{"compound": "baddeleyite-type HfO2", "system": "O-site C adjacent to Hf-site Ta (C_O–Ta_Hf), lowest-energy configuration for each charge state", "method": "hybrid DFT (HSE06)", "remark": "not checked against measurements", "Ω_rel for q = +2 with EF at the valence-band maximum [Å^3]": 0.6, "relaxation volume (charge state +2, electron reservoir at the CBM) [Å^3]": 0.7}
{"compound": "the aqueous cleavage of the Si-O bond of SiF3-OAl(OH)3⁻ (a cluster model of a silicate of Al) by H3PO4", "system": "3 further explicit waters, etchant at 1 mol/L, associative path", "method": "LC-ωPBE-D3(BJ)/SMD//B3LYP-D4", "remark": "this method missed its lab check; the change with temperature is unreliable; the metal has fewer neighbors than in many solids, so may react far more easily than its film; the metal may hold too few waters; forms with a further bridge, which can be much lower, were left out", "log10 of the per-bond transition state theory rate in s⁻¹ at 80 °C in 1 M etchant": 6.8, "log10 of the per-bond transition state theory rate in s⁻¹ at 160 °C in 1 M etchant": 5.6}
{"compound": "α-Al2O3", "system": "Al-site Ca adjacent to Al-site Zr (Ca_Al–Zr_Al), charge 0, atom: O with 2 Al at 1.84 to 1.86 Å, 1 Zr at 2.08 Å and 1 Ca at 2.36 Å, 2.1 Å from the defect", "method": "r²SCAN ΔSCF", "remark": "such values missed their lab check", "O 1s core-level shift relative to the perfect crystal [eV]": -0.46, "initial-state contribution to the O 1s core-level shift relative to the perfect crystal [eV]": -0.15, "final-state term of the O 1s CLS (referenced to the defect-free bulk) [eV]": -0.31}
{"compound": "defect complex of an oxygen vacancy and an added nitrogen atom near the a-Al2O3/a-InGaZnO4 heterointerface", "system": "within non-crystalline InGaZnO4, 0.7 Å from interface no. 2", "method": "TASK", "remark": "one site in one model; a metastable level in HSE06; the passivant doesn't stay bonded at the defect; includes a wider rearrangement of the stack; an unsure charge correction; the same calculation in HSE06 missed its lab check", "Et − Ev (+4/+3), a-InGaZnO4 [eV]": 1.35}
{"compound": "SiO2 on Si0.75Ge0.25(001) strained to the silicon lattice", "system": "Si dangling bond (backed by two Si and one Ge, a centre of the Pb family) near the interface, 0.9 Å into the Si0.75Ge0.25 from interface 1, total charge 0, reaction: Si-H + H2S → Si-SH + H2", "method": "HISS", "remark": "one path at one site in one model; the reactants have a lower arrangement; not checked against measurements", "forward barrier height [eV]": 1.42}
{"compound": "tmeda adsorbed on Al-terminated NiAl(100)", "system": "tmeda: tetramethylethylenediamine", "method": "optB88-vdW//rev-vdW-DF2", "remark": "the same calculation in rev-vdW-DF2 missed its lab check on binding energies", "harmonic Gibbs free energy of adsorption at 10 Pa and 200 °C [eV]": -0.27, "harmonic Gibbs free energy of adsorption at 10 Pa and 300 °C [eV]": 0.03, "harmonic Gibbs free energy of adsorption at 10 Pa and 400 °C [eV]": 0.34}
{"compound": "protonolysis reaction CuCl(g) + CH3CH2OH(g) → Cu(CH3CH2O)(g) + HCl(g)", "method": "collision-limit rate theory on PBE0-D3(BJ)//ωB97X-D3(BJ)", "remark": "the same calculation in ωB97M-V missed its lab check on rates; no saddle was found, and the real rate may be far lower; the pair may be trapped as a complex", "common logarithm of an upper bound on the second-order rate coefficient in cm³ molecule⁻¹ s⁻¹ at 100 °C in the infinite-pressure limit": -26.9, "common logarithm of an upper bound on the second-order rate coefficient in cm³ molecule⁻¹ s⁻¹ at 200 °C in the infinite-pressure limit": -23.2, "common logarithm of an upper bound on the second-order rate coefficient in cm³ molecule⁻¹ s⁻¹ at 300 °C in the infinite-pressure limit": -20.7, "common logarithm of an upper bound on the second-order rate coefficient in cm³ molecule⁻¹ s⁻¹ at 400 °C in the infinite-pressure limit": -19.0}
{"compound": "gas-phase oxidative addition Pt(CH3)2(cod) + Cl2 → Pt(CH3)2(cod)Cl2", "system": "cod: 1,5-cyclooctadiene", "method": "ωB97X-D3(BJ)", "remark": "a species has a lower, rearranged form; a species has a lower isomer", "entropy of reaction at 298 K and 1 bar [J/(mol K)]": -162.0, "ZPE contribution to the enthalpy of reaction [kJ mol⁻¹]": 14.0}